{"formula": "Zn substituting for Al near the a-Al2O3/a-In3GaZn2O8 interface", "case": "4-coordinated site (all O) in amorphous Al2O3, 1.2 Å away from interface 2", "xc": "HSE06 hybrid DFT", "remark": "one site in one model; a metastable level; this method missed its lab check", "transition level above valence band of amorphous In3GaZn2O8 (0/-1) [eV]": 0.67, "transition level below conduction band of amorphous In3GaZn2O8 (0/-1) [eV]": 1.59, "transition level above valence band of amorphous Al2O3 (0/-1) [eV]": 1.12, "transition level below conduction band of amorphous Al2O3 (0/-1) [eV]": 4.31}